Computed values

With B2GP-PLYP-D3(BJ)//ωB97X-D3(BJ), we obtain for the gas-phase dissociation GeMe3(CH2tBu) → GeMe3 + CH2tBu (remark: not checked against measurements) a bond dissociation energy D_0 of 3.30 eV.
With ωB97M-V//ωB97X-D3(BJ), we obtain for the gas-phase dissociation MoCpMe(CO)3 → MoMe(CO)3 + Cp (remark: not checked against measurements) a bond dissociation energy D_0 of 4.22 eV.